DFT results

[HISS] TiNb3S4Se4 (P3m1, #156), at 1.5 GPa: theoretical band gap = 0.00 eV
[DFT (PBEsol)] MnNiTe (R3m, #160) (remark: doubtful: the gap is so narrow that the bands may be crossed or inverted): theoretical band gap = 0.05 eV
[HSE06 hybrid DFT] KRb5Cu2Br4 (C2/m, #12): theoretical band gap = 2.55 eV
[r2SCAN meta-GGA] AuCuAgSn (Ama2, #40): theoretical band gap = 0.00 eV
[HSEsol] NiBiNO (P4/nmm, #129), at 3 GPa: theoretical band gap = 0.00 eV
[LMBJ] C4H8N3O4P (P1, #1), at 3 GPa: theoretical band gap = 4.32 eV
[optB86b-vdW] wurtzite HgS (P63mc): theoretical band gap = 0.00 eV [experiment: HgS (α (trigonal)): band gap = 2.0 eV]
[r2SCAN meta-GGA] Cd2Zn3S3Se2 (R-3m, #166): theoretical band gap = 0.00 eV
[DFT (PBEsol)] L10 CoPt, +0.5% uniaxial deformation along [001]: theoretical band gap = 0.00 eV [experiment: unstrained CoPt (phase not stated): band gap = 0 eV (metallic, no gap)]
[HSE06 hybrid DFT] Si4Ge3Sn (Cmm2, #35): theoretical band gap = 0.63 eV
[DFT (PBEsol)] RbBiV2O6 (I-42m, #121): theoretical band gap = 0.00 eV
[DFT (PBEsol)] NbV4Pd5 (P4/mmm, #123): theoretical band gap = 0.00 eV